PET-OMat-S (machine-learned potential) run on Ti₂MnRh₂CuGa₂ (P4̄m2, no. 115) (remark: without LO-TO splitting) finished: highest Γ-point phonon frequency = 285 cm⁻¹